First-principles data

a Wulff-shaped particle of θ (C2/m) Al2O3 (bare, from bulk and surface energies alone) was studied in r2SCAN on r2SCAN+rVV10 geometries (remark: the same calculation in r2SCAN+rVV10 missed its lab check), where its equivalent sphere diameter below which it is more stable than the α (corundum, R-3c) phase (at that phase's density) equals 5.8 nm.